Task: estimate the RPBE result for NiAl (CsCl prototype), Σ3 (112)[1-10] symmetric tilt grain boundary, Sn on Ni site (one solute atom per 0.80 nm²) (remark: not checked against measurements).
Answer: min E_seg vs. substitutional solute in bulk NiAl (E_seg < 0: segregation favored) -0.67 eV